DFT results

Calculations on P_Si near the nitrided SiO2/4H-SiC(11-20) heterointerface (2.2 Å into the 4H-SiC from interface 1) with HISS (remark: one site in one model; one charge is only metastable; the same calculation in HSE06 missed its lab check) yield a +1/-1 trap level above the valence band edge of 4H-SiC of 3.82 eV.